Q: What does optB88-vdW//rev-vdW-DF2 give for SiHF3(a) → SiHF2(a) + F(a) on the Ir(111) facet (remark: not checked against measurements)?
A: The reaction energy (each species adsorbed separately) is 0.67 eV.

Q: What does r²SCAN give for N trapped at a vacancy in cubic aluminium (Al) [No. 225] (N next to 4 Al)?
A: The Bader charge of N is -2.46 e and the Bader volume of N is 15.5 Å³.

Q: What does LC-ωPBE-D3(BJ)/SMD//B3LYP-D4 with no outer waters give for the aqueous conversion of [Ce(C2O4)(H2O)6]⁺ (dodecahedral, doublet, ligand bound by 2 carboxyl O) to [Ce(C2O4)(H2O)5]⁺ (capped trigonal prismatic, doublet, ligand bound by 2 carboxyl O) (balanced by liquid water; ligand, in any protonation state: oxalate) (remark: not checked against measurements)?
A: The standard Gibbs energy change at 25 °C is -0.7 kJ/mol.

Task: estimate the r2SCAN+rVV10 result for HfO2, polar orthorhombic phase (Pca21) (clamped to the polar phase's (001) plane at -1% biaxial strain, in its own lowest orientation).
Answer: mean Bader charge of Hf 2.73 e and mean Bader charge of O -1.36 e

Task: estimate the PBE0-D3(BJ)//ωB97X-D3(BJ) result for the gas-phase ion-pair formation e⁻ + GeMe4 → GeMe3⁺ + CH3⁻ + e⁻ (remark: not checked against measurements).
Answer: thermochemical threshold energy at 0 K 9.68 eV

Task: estimate the HSE06+rVV10 on r2SCAN+rVV10 geometries result for one Al atom on a suspended 1H-MoS2 monolayer having a single upper-face S vacancy, with 4% biaxial tensile strain (remark: not checked against measurements).
Answer: barrier to pass through the sheet from where it lands (from above) 2.22 eV and barrier to pass through the sheet from where it lands (from below) 1.36 eV

Task: estimate the LAK on r2SCAN geometries result for an O atom (bonded to 3 In and 1 Zn; 3.69 Å from the defect) at an O vacancy (charge 0; the missing O was bonded to 2 In and 1 Zn; nearest metals Zn at 1.7 Å, In at 1.7 Å, In at 2.1 Å, In at 3.2 Å and In at 3.4 Å) in amorphous oxide of In and Zn in the atomic ratio 1:1 (remark: such values missed their lab check; a learned potential made the glass; the sign means little, as η is near 1).
Answer: quadrupole coupling C_Q of ¹⁷O -1.91 MHz

Q: What does HISS + transition-state theory with r2SCAN prefactors give for O vacancy in amorphous In–Zn–O with a cation ratio In:Zn of 1:3 (153-atom sample no. 7) (remark: a learned potential made the glass; not checked against measurements; corrected for the glass's own relaxation)?
A: The log10 of the defect's diffusivity in cm²/s (charge +2, at 100 °C) is -20.9, the log10 of the defect's diffusivity in cm²/s (charge +2, at 200 °C) is -16.7, the log10 of the defect's diffusivity in cm²/s (charge +2, at 300 °C) is -14.0 and the log10 of the defect's diffusivity in cm²/s (charge +2, at 400 °C) is -12.1.

Q: What does PBEsol on rescaled r2SCAN geometries give for a free-standing 1.21 nm diameter [100] nanowire of NbP [I41md] (24 atoms per repeat, as Nb12P12) (remark: not checked against measurements)?
A: The excess energy over the bulk crystal (0 K) is 0.846 eV/atom and the excess energy per nominal surface area (0 K) is 2.60 J/m².

Task: estimate the scalar-relativistic ωB97M-V result for a single gas-phase pair of neutral Ar and Pb atoms (lowest electronic state found, classical scattering by the repulsive part of the potential, by centre-of-mass energy) (remark: not checked against measurements).
Answer: momentum-transfer cross section (at 100 eV) 4.94 Å², momentum-transfer cross section (at 300 eV) 2.95 Å², momentum-transfer cross section (at 1000 eV) 1.57 Å² and momentum-transfer cross section (at 3000 eV) 0.802 Å²

Q: What does ωB97M-V//ωB97X-D3(BJ) give for the ionizing electron–Mo(NH2) collision yielding NH2⁺ + Mo + 2e in the gas phase (remark: not checked against measurements; a structure keeps a stray imaginary mode)?
A: The thermochemical threshold energy at 0 K is 13.86 eV.

Task: estimate the r2SCAN on r2SCAN+rVV10 geometries result for the adsorbed product of the step SiMe3Cl → SiMe3* + Cl* on clean TiN(100) (coverage 0.86 per nm²) (remark: the product may have lower forms).
Answer: work function with the adsorbate 3.18 eV

Q: What does r2SCAN+rVV10//rev-vdW-DF2 give for H2 adsorbed on H-precovered Rh(111) with 13.9 H atoms per nm² (1.01 nm² cell) (remark: the same calculation in rev-vdW-DF2 missed its lab check on clean surfaces; the slab's lower magnetic state isn't used)?
A: The adsorption energy (negative if bound) is -0.38 eV.

Task: estimate the r²SCAN result for an O atom (bonded to 2 In and 2 Zn; 2.76 Å from the defect) at interstitial H (charge +1; as a hydroxyl; nearest metals Zn at 2.3 Å, Zn at 2.4 Å, Ga at 2.5 Å, In at 2.9 Å and In at 2.9 Å) in amorphous phase of In-Ga-Zn-O with 2:1:3 cation stoichiometry (remark: not checked against measurements; a learned potential made the glass; without the cell's charged background, about 0.2 eV higher per unit of positive charge; with the core hole its sign may differ).
Answer: initial-state O 1s binding-energy shift (relative to its element's mean in the defect-free film) -0.10 eV and initial-state O 1s binding-energy shift (relative to the same atom without the defect) 0.11 eV

Task: estimate the HSE06 on r2SCAN geometries result for an In atom (neighbours O at 2.06, 2.11, 2.27, 2.30 and 2.54 Å; H at 2.04 Å; nearest metal Ga at 3.21 Å; 1.82 Å from the defect) at an O vacancy holding one H (charge +1; as H on metal; the missing O was bonded to 2 In, 1 Ga and 1 Zn; nearest metals In at 1.8 Å, Zn at 2.2 Å, Ga at 2.2 Å, In at 2.5 Å and Zn at 3.4 Å) in amorphous phase of In-Ga-Zn-O with 1:3:6 cation stoichiometry (remark: such values missed their lab check, which had only other elements; a learned potential made the glass; includes a lasting rearrangement of the glass).
Answer: quadrupole coupling C_Q of ¹¹⁵In -312 MHz and field-gradient asymmetry η 0.47

Task: estimate the B3LYP-D4/C-PCM result for Si–O scission in Si(OH)3-OH by HF(aq) (3 further explicit waters, etchant at 1 mol/L, associative path) (remark: this method missed its lab check).
Answer: Gibbs energy rise at 25 °C (between the two points that set ωB97M-V's barrier) 66.6 kJ/mol